First-principles data

Pb₃Sn₃S₃Te₂Se (Cm) by GGA-PBEsol (remark: doubtful) → shear modulus (Hill average) 27.32 GPa, Young's modulus (Hill average) 68.66 GPa, Poisson's ratio (Hill average) 0.257, longitudinal speed of sound in a polycrystal 3.433 km/s, transverse speed of sound in a polycrystal 1.964 km/s, elastic Debye temperature 215.2 K